First-principles data

wurtzite GaN (space group P63mc), B on Ga's site next to Be on Ga's site, charge 0, spin 1/2, about Cs symmetry, nucleus: Ga with 4 N at 1.95 Å, 4.5 Å from the atom with the most spin, mean of 2 alike; PBEsol on HSE06 geometries (remark: the isotropic part lacks core polarization); isotropic ⁶⁹Ga hyperfine coupling a -6.20 MHz; axial ⁶⁹Ga hyperfine coupling b (A∥ = a + 2b) 0.52 MHz